DFT results

FeSi(100) covered by RbBr(100) by r²SCAN+rVV10 → work of separation W$_{sep}$ 0.426 J/m2, minimum distance across the interface d$_{min}$ 2.60 Å, potential step due to the interface dipole -1.97 eV
AlN(10$\bar{1}$0) covered by Li(110) by r²SCAN+rVV10 (remark: this method failed a lab check: work of separation) → work of separation W$_{sep}$ 1.57 J/m2
CaSnF$_{6}$(01$\bar{1}$2) covered by Al(110), lattice match 2 by r²SCAN+rVV10 (remark: this method failed a lab check: work of separation) → work of separation W$_{sep}$ 0.708 J/m2
Bi$_{2}$GeO$_{5}$(100) covered by Bi$_{2}$SiO$_{5}$(100), lattice match 3 by r²SCAN+rVV10 → work of separation W$_{sep}$ 1.36 J/m2, minimum distance across the interface d$_{min}$ 2.25 Å, potential step due to the interface dipole 0.264 eV
SnO$_{2}$(100) covered by ZnSe(110) by r²SCAN+rVV10 → work of separation W$_{sep}$ 0.465 J/m2, minimum distance across the interface d$_{min}$ 2.03 Å, potential step due to the interface dipole -0.465 eV
CdO(100) covered by Ir(111) by r²SCAN+rVV10 (remark: this method failed a lab check: work of separation) → work of separation W$_{sep}$ 1.79 J/m2
SrHfO$_{3}$(010) covered by ZrRh$_{3}$(100) by r²SCAN+rVV10 (remark: this method failed a lab check: work of separation) → work of separation W$_{sep}$ 2.44 J/m2
SnO$_{2}$(100) covered by CoB(110) by r²SCAN+rVV10 (remark: this method failed a lab check: work of separation) → work of separation W$_{sep}$ 2.43 J/m2